Calculated properties

| compound | space group | case | theory | volume [Å³ per atom] |
|---|---|---|---|---|
| orthorhombic Mg₂Ge | Pnma | +0.8% biaxial strain parallel to (001) | DFT (LDA) | 19.7 |